{"compound": "hydroxylated (-111) face of monoclinic-phase HfO2 bearing 2.3 terminal and 2.3 bridging OH groups per square nanometer", "system": "O atom (in C8H18HfO2; bonded to C and Hf) of the adsorbed product of the step O-H* + O-Hf(OtBu)3* → (O)2Hf(OtBu)2* + tBuOH (earlier: Hf(OtBu)4 binds at O-H and loses OtBu as tBuOH), adsorption density 0.76 nm⁻²", "method": "HSE06 ΔSCF on r2SCAN+rVV10 geometries", "remark": "its lab check passed, but had no case like this; the product may have lower forms", "O 1s binding energy (referenced to the vacuum level of the adsorbate-free surface, calibrated to one measured line) [eV]": 536.03, "O 1s CLS relative to the substrate component [eV]": 0.84}
{"compound": "SiO2(101) (α-cristobalite, single SiOH: 4.9 nm⁻²)", "system": "surface O atom (bonded to Si, and to Zn of the adsorbate; 0.2 Å below the adsorbate-free surface's top heavy atom) beside the adsorbed product of the step O-ZnMe* + O3 → O-Zn(OOOMe)* (earlier: ZnMe2 binds at O-H and loses Me as CH4), adsorption density 0.61 nm⁻²", "method": "HSE06 ΔSCF on r2SCAN+rVV10 geometries", "remark": "its lab check passed, but had no case like this; the product may have lower forms", "O 1s binding energy (referenced to the vacuum level of the adsorbate-free surface, calibrated to one measured line) [eV]": 536.37, "O 1s CLS relative to the substrate component [eV]": -1.58}
{"compound": "La2O3(0001) (hexagonal, hydroxylated, 10.0 OH/nm²)", "system": "surface O atom (bonded to 3 La, and to Al of the adsorbate; 0.4 Å below the adsorbate-free surface's top heavy atom) beside the adsorbed product of the step O-H* + O-AlMe2* → (O)2AlMe* + CH4 (earlier: AlMe3 monomer binds at O-H and loses Me as CH4), adsorption density 0.83 nm⁻²", "method": "HSE06 ΔSCF on r2SCAN+rVV10 geometries", "remark": "its lab check passed, but had no case like this; one of several forms of this termination; the surface is metastable, as it has a lower form; the product may have lower forms; a little less sure, as it converged slowly", "O 1s binding energy (referenced to the vacuum level of the adsorbate-free surface, calibrated to one measured line) [eV]": 532.61}